Relaxed structures from a DFT study of the aqueous equilibrium [TiO(OH)4]²⁻ + C6H6O3 ⇌ [TiO(C6H5O3)(OH)3]²⁻ + H2O; ligand, in any protonation state: maltolate

They can include metastable forms and fragments. Learned potentials proposed many of the starting structures.

A dissolved species (6 C, 8 H, 7 O and 1 Ti atoms, charge -2, singlet), relaxed in B3LYP-D4 in a continuum of water:
22
pbc="F F F"
Ti 1.241 -1.802 1.308
C -0.107 0.241 -3.121
C -0.506 0.715 -1.769
O -1.316 1.813 -1.805
C -1.778 2.38 -0.689
C -1.475 1.899 0.546
C -0.632 0.746 0.677
O -0.305 0.234 1.784
C -0.136 0.147 -0.565
O 0.642 -0.909 -0.481
H -0.994 -0.024 -3.72
H 0.438 1.03 -3.667
H 0.539 -0.641 -3.037
H -2.408 3.247 -0.891
H -1.874 2.391 1.434
O -0.51 -2.726 1.356
O 2.599 -0.361 1.487
O 2.215 -3.027 0.666
O 1.295 -2.027 3.286
H -1.235 -2.174 1.681
H 2.23 0.458 1.848
H 2.078 -1.61 3.673

A dissolved species (6 C, 8 H, 7 O and 1 Ti atoms, charge -2, singlet), relaxed in B3LYP-D4 in a continuum of water:
22
pbc="F F F"
Ti 0.571 2.123 0.779
C 1.891 -1.543 -0.625
C 0.407 -1.557 -0.506
O -0.099 -2.816 -0.368
C -1.412 -3.025 -0.248
C -2.309 -2.006 -0.255
C -1.865 -0.642 -0.387
O -2.658 0.338 -0.378
C -0.416 -0.448 -0.535
O 0.06 0.771 -0.693
H 2.248 -0.522 -0.801
H 2.359 -1.927 0.296
H 2.218 -2.187 -1.458
H -1.659 -4.082 -0.146
H -3.373 -2.222 -0.15
O 0.959 3.768 1.776
O 1.96 2.605 -0.538
O 1.044 0.993 1.952
O -1.328 2.558 0.852
H 0.757 4.589 1.303
H 2.496 3.36 -0.259
H -1.851 1.872 0.392

A dissolved species (6 C, 8 H, 7 O and 1 Ti atoms, charge -2, singlet), relaxed in B3LYP-D4 in a continuum of water:
22
pbc="F F F"
Ti 0.694 0.047 -2.328
C -1.844 1.522 0.596
C -0.917 0.528 1.203
O -0.737 0.719 2.54
C 0.063 -0.078 3.253
C 0.738 -1.112 2.689
C 0.619 -1.381 1.279
O 1.247 -2.314 0.707
C -0.283 -0.499 0.528
O -0.467 -0.704 -0.761
H -2.764 1.609 1.197
H -2.106 1.222 -0.425
H -1.376 2.521 0.556
H 0.102 0.202 4.306
H 1.385 -1.737 3.307
O 1.502 0.252 -4.097
O -1.051 0.069 -3.238
O 1.925 -1.404 -1.922
O 1.137 1.49 -1.556
H 1.723 -1.803 -1.052
H 2.179 0.939 -4.173
H -1.77 -0.086 -2.609

A dissolved species (6 C, 8 H, 7 O and 1 Ti atoms, charge -2, singlet), relaxed in B3LYP-D4 in a continuum of water:
22
pbc="F F F"
Ti -1.113 -2.117 0.351
C 1.329 0.875 1.849
C 0.893 1.231 0.472
O 0.916 2.574 0.239
C 0.553 3.079 -0.942
C 0.144 2.291 -1.969
C 0.079 0.861 -1.812
O -0.313 0.09 -2.73
C 0.498 0.337 -0.505
O 0.491 -0.965 -0.296
H 0.593 1.221 2.594
H 2.292 1.357 2.085
H 1.436 -0.211 1.945
H 0.625 4.167 -0.972
H -0.147 2.746 -2.917
O -2.269 -3.68 0.592
O 0.299 -3.088 1.322
O -1.7 -2.088 -1.504
O -1.856 -0.926 1.301
H 1.09 -2.541 1.428
H -1.22 -1.406 -2.015
H -2.622 -3.806 1.484

A dissolved species with 12 outer waters (6 C, 32 H, 19 O and 1 Ti atoms, charge -2, singlet), relaxed in B3LYP-D4 in a continuum of water:
58
pbc="F F F"
Ti 0.433 -0.286 0.68
C -0.348 0.839 -4.108
C -1.016 1.489 -2.95
O -1.79 2.552 -3.298
C -2.452 3.268 -2.386
C -2.393 2.985 -1.058
C -1.599 1.881 -0.607
O -1.464 1.55 0.605
C -0.908 1.107 -1.63
O -0.187 0.068 -1.242
H 0.085 1.601 -4.774
H 0.448 0.17 -3.759
H -1.069 0.246 -4.696
H -3.023 4.084 -2.831
H -2.944 3.597 -0.343
O -1.187 -1.384 1.057
O 1.537 1.352 0.573
O 1.576 -1.473 0.274
O 0.513 -0.077 2.652
H -1.725 -1.041 1.785
H 1.29 2.108 1.145
H 1.243 0.484 2.948
O -1.564 0.484 4.16
H -0.755 0.238 3.612
H -1.289 0.387 5.083
O -0.907 -2.25 -2.537
H -1.739 -2.343 -2.017
H -0.54 -1.41 -2.172
O -3.161 -4.839 0.25
H -3.024 -5.506 -0.44
H -2.252 -4.641 0.601
O 0.945 -3.739 -1.056
H 0.276 -3.344 -1.663
H 1.27 -2.94 -0.565
O -0.733 -4.047 1.179
H -0.129 -4.11 0.404
H -0.912 -3.067 1.226
O 4.115 0.726 0.935
H 4.232 0.184 0.132
H 3.158 1.005 0.861
O -3.038 -2.193 -0.758
H -2.379 -1.854 -0.093
H -3.206 -3.117 -0.47
O 3.462 -0.716 -1.572
H 2.775 -1.041 -0.937
H 3.137 0.177 -1.818
O 2.396 1.914 -1.889
H 2.039 1.781 -0.963
H 3.121 2.547 -1.786
O 0.937 3.479 2.376
H 0.978 4.359 1.974
H -0.015 3.352 2.615
O 4.016 -0.978 3.085
H 4.084 -0.367 2.308
H 4.867 -0.893 3.539
O -1.72 2.947 2.886
H -1.76 2.526 1.991
H -1.705 2.164 3.484

A dissolved species with 12 outer waters (6 C, 32 H, 19 O and 1 Ti atoms, charge -2, singlet), relaxed in B3LYP-D4 in a continuum of water:
58
pbc="F F F"
Ti 0.102 -0.289 0.648
C 0.101 1.446 -4.017
C -0.673 2.019 -2.884
O -1.298 3.188 -3.187
C -2.039 3.841 -2.289
C -2.207 3.386 -1.019
C -1.582 2.161 -0.615
O -1.672 1.669 0.547
C -0.8 1.461 -1.629
O -0.244 0.308 -1.304
H -0.575 0.981 -4.756
H 0.671 2.236 -4.53
H 0.792 0.677 -3.651
H -2.471 4.757 -2.692
H -2.817 3.951 -0.313
O -1.592 -1.283 0.631
O 1.285 1.259 0.732
O 1.232 -1.546 0.298
O -0.025 -0.276 2.596
H -2.384 -0.733 0.717
H 1.232 1.911 1.453
H 0.768 0.051 3.06
O -3.385 -0.151 -3.492
H -3.257 0.636 -2.942
H -2.573 -0.694 -3.33
O 1.205 -3.964 1.378
H 2.133 -4.236 1.438
H 1.228 -3.045 0.977
O 2.681 -1.37 -1.947
H 2.139 -1.477 -1.116
H 3.487 -1.88 -1.786
O -1.108 -1.641 -2.989
H -1.442 -2.328 -2.361
H -0.705 -0.962 -2.393
O -0.303 -5.383 -0.379
H 0.247 -5.582 -1.151
H 0.301 -4.91 0.251
O -1.574 2.877 3.005
H -1.662 2.567 2.072
H -1.815 2.074 3.521
O 2.488 0.547 3.805
H 2.624 0.114 4.661
H 2.898 -0.054 3.132
O 1.215 2.996 3.099
H 1.577 2.171 3.478
H 0.233 2.917 3.149
O 3.021 1.401 -1.315
H 2.981 0.47 -1.62
H 2.395 1.414 -0.542
O -2.085 -3.318 -1.034
H -1.909 -2.593 -0.369
H -1.464 -4.045 -0.803
O -2.093 0.359 4.075
H -1.298 0.062 3.528
H -1.855 0.171 4.994
O 3.462 -1.088 1.817
H 3.745 -1.956 2.139
H 2.666 -1.272 1.251

A dissolved species with 12 outer waters (6 C, 32 H, 19 O and 1 Ti atoms, charge -2, singlet), relaxed in B3LYP-D4 in a continuum of water:
58
pbc="F F F"
Ti 0.611 0.321 0.768
C 1.853 -2.894 -2.109
C 0.694 -3.236 -1.244
O 0.467 -4.573 -1.171
C -0.548 -5.07 -0.459
C -1.418 -4.271 0.208
C -1.263 -2.842 0.172
O -2.071 -2.056 0.747
C -0.114 -2.337 -0.578
O 0.105 -1.029 -0.648
H 1.963 -1.808 -2.184
H 2.782 -3.318 -1.695
H 1.71 -3.316 -3.117
H -0.587 -6.159 -0.491
H -2.242 -4.713 0.767
O 0.828 2.168 1.415
O 2.202 0.647 -0.41
O 1.116 -0.626 2.058
O -1.34 0.583 0.986
H 0.504 2.825 0.759
H 2.721 1.405 -0.089
H -1.744 -0.305 0.86
O -4.179 -2.933 2.222
H -3.416 -2.643 1.66
H -4.939 -2.934 1.622
O 2.778 -2.773 1.604
H 3.348 -2.327 0.94
H 2.128 -2.064 1.827
O 2.537 0.809 -3.036
H 2.957 -0.022 -3.301
H 2.384 0.72 -2.049
O 3.425 2.821 1.336
H 3.465 3.702 0.937
H 2.451 2.635 1.448
O -2.581 2.028 2.851
H -1.823 2.496 3.266
H -2.134 1.44 2.176
O 4.191 -1.156 -0.215
H 3.433 -0.512 -0.317
H 4.294 -1.559 -1.089
O -4.086 3.467 1.094
H -3.542 3.019 1.797
H -3.894 4.412 1.193
O -0.12 3.044 3.738
H 0.016 4.002 3.738
H 0.272 2.725 2.871
O -2.331 2.277 -0.764
H -3.048 2.739 -0.276
H -1.965 1.627 -0.087
O -0.135 3.882 -0.622
H -0.413 4.762 -0.329
H -0.978 3.368 -0.729
O -1.684 0.08 -2.44
H -1.055 -0.305 -1.784
H -2.072 0.848 -1.974
O 0.088 1.138 -4.313
H -0.563 0.773 -3.67
H 0.958 1.015 -3.869

A dissolved species with 12 outer waters (6 C, 32 H, 19 O and 1 Ti atoms, charge -2, singlet), relaxed in B3LYP-D4 in a continuum of water:
58
pbc="F F F"
Ti 0.373 0.502 -0.048
C 1.248 -3.441 -0.721
C -0.202 -3.217 -0.963
O -0.945 -4.35 -0.838
C -2.27 -4.334 -1.025
C -2.943 -3.2 -1.34
C -2.24 -1.949 -1.474
O -2.819 -0.862 -1.739
C -0.791 -2.013 -1.279
O -0.069 -0.905 -1.435
H 1.823 -2.554 -1.008
H 1.434 -3.652 0.346
H 1.602 -4.308 -1.301
H -2.719 -5.319 -0.894
H -4.025 -3.233 -1.481
O 0.666 2.239 0.857
O 1.958 0.83 -1.152
O 0.674 -0.529 1.271
O -1.495 1.046 -0.21
H 0.112 2.956 0.503
H 2.586 1.455 -0.744
H -1.997 0.478 -0.835
O 0.375 2.955 3.446
H 0.531 2.629 2.519
H 0.538 2.177 4.022
O -0.966 -0.888 3.39
H -0.466 -0.407 4.081
H -0.377 -0.812 2.593
O -2.854 0.729 2.127
H -2.375 0.832 1.263
H -2.251 0.158 2.658
O 3.253 2.833 0.562
H 3.33 3.696 0.131
H 2.276 2.717 0.734
O 3.159 -0.863 -2.901
H 2.785 -0.263 -2.205
H 2.401 -0.966 -3.505
O 2.662 -0.185 3.018
H 3.082 -1.047 3.158
H 1.962 -0.345 2.323
O -2.329 3.321 2.941
H -1.382 3.235 3.206
H -2.589 2.393 2.72
O -1.891 3.702 0.131
H -2.071 3.705 1.096
H -1.832 2.735 -0.084
O 0.894 0.616 4.914
H 1.234 0.6 5.821
H 1.632 0.289 4.336
O 0.456 -0.561 -4.05
H 0.26 -0.707 -3.088
H 0.647 0.402 -4.078
O 1.12 2.093 -3.421
H 1.458 1.682 -2.58
H 1.904 2.47 -3.847
O -1.881 -1.47 -5.166
H -1.03 -1.118 -4.805
H -1.623 -1.975 -5.951
